Simulation summary

| Compound | Symmetry | Theory | Remark | top zone-centre optical mode [cm⁻¹] |
|---|---|---|---|---|
| Ca3Mn(SO4)2(OH)6·3H2O | P6_3/mmc | r²SCAN+U | without LO-TO splitting | 3590 |
| Ni2P | P-62m | DFT-r2SCAN | without LO-TO splitting | 416 |
| Rb2TiO3 | Cmce | DFT-r2SCAN | without LO-TO splitting | 858 |
| PbBi2CdO6 | R3 | DFT-r2SCAN | without LO-TO splitting | 550 |
| Hf5Ge4 | Pnma | DFT-r2SCAN | without LO-TO splitting | 264 |
| Au2Ga2Se3S | C2 | DFT-r2SCAN | without LO-TO splitting | 338 |
| PbDyCuSe3 | Pnma | DFT-r2SCAN | without LO-TO splitting | 202 |
| BiSc(BO3)2 | R-3 | DFT-r2SCAN | without LO-TO splitting | 1241 |
| SrCo4O8 | C2/m | r²SCAN+U | without LO-TO splitting | 626 |
| CrTiF6 | P-1 | r²SCAN+U | without LO-TO splitting | 605 |
| Ba3SnO5 | I4/mcm | DFT-r2SCAN | has imaginary modes; without LO-TO splitting | 700 |
| Na5Tb4Si4O16F | I-4 | DFT-r2SCAN | without LO-TO splitting | 975 |